{"formula": "V2PdO6(021)", "sg": "C2/c, #15", "xc": "r2SCAN+U", "valence band maximum below the vacuum level [eV]": 6.8}
{"formula": "Sc4SbS2", "sg": "Cmcm, #63", "xc": "Meep, on r2SCAN", "WGP extinction ratio at 365 nm [dB]": 19.9, "wire-grid transmittance T at λ = 365 nm [%]": 66}
{"formula": "PbNd2Si2Se8", "sg": "C2/c", "case": "(100) surface", "xc": "r2SCAN+rVV10", "surface energy γ [J/m^2]": 0.4}
{"formula": "lead metasilicate", "sg": "R-3, #148", "xc": "strained cells' stresses (r2SCAN+rVV10)", "input longitudinal modulus for the AMSET calculation [GPa]": 102}
{"formula": "Mg2Ge3O8", "sg": "P63mc", "xc": "HSE06", "theoretical E_gap [eV]": 4.8}
{"formula": "stranskiite (CuZn2As2O8)", "xc": "r2SCAN+U", "maximum local magnetic moment [μ_B]": 0.72, "magnetization [T]": 0.00, "energy by which FM order is favored over the best competing order [meV per magnetic atom]": -1}
{"formula": "CsCl-type ZnZr", "case": "wavelength: 633, thickness: 10", "xc": "r²SCAN", "color coordinate b*": 5, "C* (CIE L*C*h)": 6, "solar absorptivity of a planar surface [%]": 45, "visible light transmittance of a film 10 nm thick [%]": 17, "bandwidth of hyperbolic dispersion [eV]": 0.00, "difference in %R between polarizations (λ = 633 nm) [points]": 0}
{"formula": "magnesium orthotellurate", "sg": "R-3, #148", "xc": "HSE06", "BTE-calculated κ_latt in the direction of easiest heat flow at 300 K (DFT-HSE06) [W/(m·K)]": 7.48}
{"formula": "Nb8La3O24", "sg": "C2/m, #12", "xc": "r²SCAN", "formation energy per atom [eV per atom]": -3.1}
{"formula": "GaIr2SrSi(113)", "sg": "P4/nmm, #129", "xc": "r²SCAN", "surface energy γ [J/m^2]": 1.4}
{"formula": "lead titanate", "sg": "P4mm, #99", "case": "temperature: 300", "measured": "thermal conductivity = 2 W/(m K) (single crystal)", "xc": "Boltzmann equation in PET-OMat, on a structure that the potential relaxed and DFT didn't", "isotropic average of the lattice thermal conductivity κl at 300 K from MLP-based BTE calculations [W/(m·K)]": 4.18, "κL along the highest-κL direction (BTE, MLIP, 300 K) [W/(m·K)]": 5.18, "lattice thermal conductivity along the least conductive direction at 300 K (BTE, machine-learned potential) [W/(m·K)]": 2.19, "ratio of maximum to minimum directional lattice thermal conductivity at 300 K from the Boltzmann transport equation with a machine learning interatomic potential": 2.36, "average lattice thermal conductivity without isotope scattering at 300 K from the Boltzmann transport equation with a machine-learned interatomic potential [W/(m·K)]": 4.19, "phonon ⟨Γ/ω⟩ at 300 K (MLIP, BTE) [%]": 4.87}
{"formula": "Cu4LaSr2O8", "sg": "Cmmm, #65", "xc": "r2SCAN, with independent particles", "193 nm k value of the film": 0.71, "n_film(193 nm)": 1.83, "thickness for OD 3 at 193 nm [nm]": 148}
{"formula": "Sc3C2", "sg": "R-3m, #166", "xc": "r2SCAN+rVV10", "bandwidth of hyperbolic dispersion [eV]": 0.19, "C* (CIE L*C*h)": 2, "lightness index L*": 69, "a*": 2, "color coordinate b*": 0.0, "minimum ħω_p over polarizations [eV]": 0.34}
{"formula": "Fe2C", "sg": "Pnnm", "case": "(101) surface", "xc": "r2SCAN+rVV10", "surface energy γ [J/m^2]": 2.0}
{"formula": "Ru5TaSc4(215)", "sg": "P4/mmm, #123", "xc": "r²SCAN", "work function [eV]": 3.7}
{"formula": "divanadium phosphide", "sg": "Pnma, #62", "xc": "time-dependent r2SCAN", "TDDFT principal electron energy-loss peak position [eV]": 22.8}
{"formula": "CoSm2BaO5", "sg": "Imm2, #44", "xc": "r2SCAN+U", "remark": "4f moments left out", "net magnetic moment μ [μB per atom]": 0.0}
{"formula": "ScMnO3", "sg": "P2_1/c, #14", "xc": "Boltzmann equation in r2SCAN", "remark": "without scattering by spins", "ratio of κL in the most conductive direction to that in the least conductive at 300 K (Boltzmann transport, r²SCAN)": 1.43, "smallest eigenvalue of the κL tensor at 300 K (r2SCAN-BTE) [W/(m·K)]": 2.52, "κl,avg at T = 300 K (r²SCAN) [W/(m·K)]": 3.16}
{"formula": "Sc3BO6", "sg": "Pnma", "xc": "r2SCAN+rVV10", "formation energy per atom [eV per atom]": -3.6}
{"formula": "AlZn2AgSe4", "sg": "I-42m, #121", "xc": "MPB, on r2SCAN with the gap of HSE06", "min. pitch of two adjacent waveguides operating at 1310 nm [nm]": 1416}
{"formula": "Eu2NaS3", "sg": "Immm, #71", "xc": "r²SCAN", "average volume per atom [Å3/atom]": 24}
{"formula": "Na6OTe2", "sg": "P-3m1, #164", "xc": "r²SCAN", "average volume per atom [Å3/atom]": 23}
{"formula": "Tl3AsS3", "sg": "Cm", "xc": "r2SCAN+rVV10", "net magnetic moment μ [μB per atom]": 0.0}
{"formula": "Cs3BAsP(11-1)", "sg": "Cc, #9", "xc": "r²SCAN", "remark": "perhaps lowered by a distortion", "surface energy γ [J/m^2]": 0.2}
{"formula": "Hg2Mg3Se5", "sg": "Imm2, #44", "xc": "TASK", "theoretical E_gap [eV]": 2.1}
{"formula": "Cd4SeS3(331)", "sg": "P-43m, #215", "xc": "r2SCAN+rVV10", "surface energy γ [J/m^2]": 0.7}
{"formula": "Ni3ZnB4O10", "sg": "P1, #1", "xc": "derived from displacements and Berry phases for the dielectric response (r2SCAN+U)", "average frequency of the IR-active modes [cm-1]": 151}
{"formula": "HgBa2O3", "sg": "R-3m, #166", "xc": "HSE06", "theoretical direct gap Eg^dir [eV]": 3.56, "theoretical energy gap including spin-orbit interaction [eV]": 3.48, "density [g/cm^3]": 6.39, "E_hull (compound itself excluded from the hull) [meV atom⁻¹]": 10}
{"formula": "zinc chloride", "sg": "I-42d, #122", "xc": "HSE06", "theoretical direct gap Eg^dir [eV]": 5.66}
{"formula": "SrSe3", "sg": "Aea2, #41", "xc": "HSE06", "theoretical E_gap [eV]": 1.1}
{"formula": "Al10Ir2Ca", "sg": "Cmcm, #63", "xc": "r²SCAN", "average volume per atom [Å3/atom]": 16}
{"formula": "GaAlAsP", "sg": "R3m", "case": "temperature: 300, grain: 20", "xc": "HSE06", "BTE-calculated κ_latt in the direction of easiest heat flow at 300 K (DFT-HSE06) [W/(m·K)]": 52.32, "mean lattice contribution to the thermal conductivity at 300 K with all elements monoisotopic (Boltzmann equation, HSE06) [W/(m·K)]": 49.19, "relative contribution of four-phonon processes to the scattering of heat-carrying modes at 300 K, from the Boltzmann transport equation with HSE06 [%]": 8.6, "phonon mean free path at which the normalized cumulative κL reaches 0.5 (BTE with HSE06, T = 300 K) [nm]": 196.1, "BTE-calculated a-axis lattice thermal conductivity κL at T = 300 K at the HSE06 level [W/(m·K)]": 52.32, "lattice thermal conductivity along the b axis at 300 K from the Boltzmann transport equation with HSE06 [W/(m·K)]": 52.32}